Simulation summary

We ran r2SCAN+SOC on the (0001) face of Pt2Te (space group P6_3/mmc) (17.4 Å film) and found that its specific surface energy is 2.0 J m⁻².
When Ta substituting for Nb in Nb3Ru (space group Pm-3n) (1 in 24) is calculated with HSE, the mean density of states in a window of roughly ±0.4 eV centred on EF is 0.530 states/eV per atom.
We ran GGA-PBEsol on the (110) face of Ru2Sc3Mg (space group P4/mmm) (9.1 Å film) and found that its WF is 3.9 eV.
We ran r²SCAN on antimony substituting for germanium in Hg2CuTi-type CoMn2Ge (1 in 8) (remark: doubtful: the run may have ended in a false, metastable or unconverged electronic or spin state) and found that its substitutional energy is -0.5 eV.